{"compound": "wurtzite AlN", "system": "V_Al–Y_Al, net spin 1 μB at charge -2 and 0 μB at charge -3, in a metastable form at charge -2", "method": "HSE06", "remark": "such values missed their lab check", "relaxation energy (charge -2, from the geometry of charge -3) [eV]": 0.69, "Huang Rhys factor (charge -2, from the geometry of charge -3)": 17, "effective phonon energy (charge -2, along the -2/-3 configuration coordinate) [meV]": 33, "relaxation energy (charge -3, from the geometry of charge -2) [eV]": 0.90, "Huang Rhys factor (charge -3, from the geometry of charge -2)": 19, "effective phonon energy (charge -3, along the -2/-3 configuration coordinate) [meV]": 41}
{"compound": "amorphous In-Ga-Zn oxide (In:Ga:Zn = 4:2:3)", "system": "Ga atom (bonded to 5 O at 1.86 to 2.14 Å), defect-free, quenched sample 2", "method": "HSE06 on r2SCAN geometries", "remark": "such values missed their lab check; a learned potential made the glass", "quadrupole coupling C_Q of ⁷¹Ga [MHz]": 30.1}
{"compound": "reaction Ir(MeCp)* → Ir(cyclo[C(CH2)CHCHCHCH])* + H* on Ir(111)", "method": "harmonic transition-state theory on optB88-vdW//rev-vdW-DF2", "remark": "the same calculation in rev-vdW-DF2 missed its lab check on barriers; the barrier may be too low, as DFT didn't follow the whole path", "log10 of the forward rate constant in s⁻¹ (200 °C)": 3.2, "log10 of the forward rate constant in s⁻¹ (300 °C)": 4.8, "log10 of the forward rate constant in s⁻¹ (400 °C)": 5.9, "log10 of the backward rate constant in s⁻¹ (300 °C, per site at unit coverages)": 6.3}
{"compound": "gaseous IrMe⁺", "system": "quartet, cation of: methyliridium", "method": "ωB97X-D3(BJ)", "Hirshfeld charge on the Ir atom [e]": 0.82, "Hirshfeld charge on the methyl ligand [e]": 0.18, "Hirshfeld spin population on the Ir atom": 2.84, "Hirshfeld spin population on the methyl ligand": 0.16}
{"compound": "CH₃C on CoSi₂(110) with mixed Co/Si termination", "system": "1.21 nm² cell", "method": "r2SCAN+rVV10//rev-vdW-DF2", "remark": "not checked against measurements; may be too high, as it was run without spin", "mean formation energy per adsorbate (0.8 per nm², against CH4(g) and H2(g)) [eV]": 1.64, "mean formation energy per adsorbate (3.3 per nm², against CH4(g) and H2(g)) [eV]": 1.90, "mean formation energy per adsorbate (4.9 per nm², against CH4(g) and H2(g)) [eV]": 1.98, "mean formation energy per adsorbate (6.6 per nm², against CH4(g) and H2(g)) [eV]": 2.02}
{"compound": "zinc-blende GaP", "space_group": "F-43m", "system": "Zn on Ga's site, in its lowest form at each charge", "method": "HSE06", "remark": "not checked against measurements", "isotropic principal value of the elastic dipole (positive if it expands the crystal) (charge -1, Fermi level at the valence band top) [eV]": -0.3}
{"compound": "AlIr", "space_group": "Pm-3m, no. 221", "system": "free-standing wire, 0.96 nm across and running along [111],, 28 atoms per repeat, as Al14Ir14", "method": "r2SCAN", "remark": "magnetic here, unlike the bulk, perhaps spuriously; functionals differ widely on its moments; another spin state competes", "largest atomic magnetic moment [μB]": 0.12, "lowest atomic magnetic moment (negative if opposed to the largest) [μB]": 0.00, "net sum of the atomic magnetic moments (per 28-atom cell) [μB]": 0.82}
{"compound": "gaseous [Y(OMe)3]2", "method": "PBE0-D3(BJ)", "shortest Y-O distance (centre to ligand) [Å]": 2.022, "longest Y-O distance (centre to ligand) [Å]": 2.237, "intrinsic atomic orbital charge on the central Y [e]": 1.39, "Bader charge on the central Y [e]": 2.24, "distance between the two central atoms [Å]": 3.501}
{"compound": "isolated neutral Al–Sn diatomic system", "system": "lowest electronic state found, classical scattering by the repulsive part of the potential, Al striking Sn at rest, by laboratory energy", "method": "scalar-relativistic r2SCAN", "remark": "not checked against measurements", "nuclear stopping cross section (at 123 eV) [eV Å²]": 142, "nuclear stopping cross section (at 368 eV) [eV Å²]": 258, "nuclear stopping cross section (at 1227 eV) [eV Å²]": 435}
{"compound": "gas-phase reaction Li(NEtMe) → LiH + MeN=CHMe", "method": "ωB97M(2)//PBE0-D3(BJ)", "remark": "not checked against measurements; the saddle lies below the separated products", "activation enthalpy at 298 K (one step) [kJ/mol]": 85.0}
{"compound": "a-SiO₂ surface at a coverage of 4.1 F nm⁻²", "system": "etch step (*O)SiF3 + HF(g) → *OH + SiF4(g) (HF breaking the last Si-O back bond; once the site has reacted with 1 HF), at the Si that starts bonded to F at 1.56, F at 1.57, F at 1.57 and O at 1.61 Å, whose 1.61 Å bond breaks, 1.45 nm² cell", "method": "HSE06-D3(BJ)//r2SCAN+rVV10", "remark": "r2SCAN+rVV10 missed its lab check on barriers; one patch of a glass that a learned potential made; one site of one small amorphous model; the surface is metastable, as it has a lower form", "activation barrier (from the adsorbed state) [eV]": 1.09, "transition-state energy (relative to the separated reactants) [eV]": 0.88, "reverse barrier (from the adsorbed products) [eV]": 1.30}
{"compound": "TiO₂ in non-crystalline form", "system": "reaction Ti-O + HF → Ti-F + H-O of one molecule with one Ti-O bond, at one 2.17 Å bond picked as typical, with the attacked Ti bonded to 6 O, and the leaving O to 3 Ti at angles of 102° and 112° to the bond", "method": "r2SCAN+rVV10", "remark": "a learned potential made the glass; other bonds change too; the molecule splits at another bond first; the attacked bond doesn't fully break", "zero-point correction to the reaction energy (from the free gas and the empty glass) [eV]": 0.12}
{"compound": "Al₂Ti", "space_group": "Cmmm, no. 65", "system": "substitutional Al on the Ti sublattice paired with a single Ti vacancy, with the a axis shorter than b", "method": "r2SCAN + transition-state theory with r2SCAN vibrations", "remark": "this method missed its lab check on diffusion in compounds; uses lower magnetic states in which it wasn't relaxed", "log10 of the defect's own diffusion coefficient in cm²/s at 300 °C (along c)": -28.4}
{"compound": "O_i in a-InGaZnO₄ (quench rate 270 K/ps)", "system": "at a site where it rests at charge 0 as a peroxide ion, with O bonded to Ga at 2.05 Å, and O bonded to Zn at 1.98 Å, In at 2.28 Å, In at 2.29 Å, Fermi level at the conduction band minimum, against ½O2", "method": "HSE06 (relaxed in HSE06)", "remark": "a learned potential made the glass; not checked against measurements, and a related check on crystals missed; one site in one model", "formation energy (charge 0) [eV]": 1.33}
{"compound": "otherwise H-covered Si(001)-2×1", "system": "reaction GeH3C4H9(g) → GeH2C4H9* + H* (dissociative adsorption) at the two atoms of one dimer (bare Si and bare Si), 2.36 nm² cell", "method": "transition-state theory on HSE06-D3(BJ)//r2SCAN+rVV10 with a ωB97M-V cluster correction", "remark": "r2SCAN+rVV10 missed its lab check on barriers", "log10 of the rate constant of crossing the barrier in s⁻¹ (from the adsorbed state, 400 °C)": 9.9, "log10 of the rate constant of crossing the barrier in s⁻¹ (from the adsorbed state, 600 °C)": 10.4, "log10 of the rate constant of crossing the barrier in s⁻¹ (from the adsorbed state, 800 °C)": 10.8, "log10 of the rate constant of crossing the barrier in s⁻¹ (from the adsorbed state, 1000 °C)": 11.0}
{"compound": "electron-induced loss of a singly charged chlorine cation from gas-phase WCl₅(OH₂) leaving neutral WCl₄(OH₂) and 2 free electrons", "method": "PBE0-D3(BJ)//ωB97X-D3(BJ)", "remark": "not checked against measurements", "thermochemical threshold energy at 0 K [eV]": 15.68}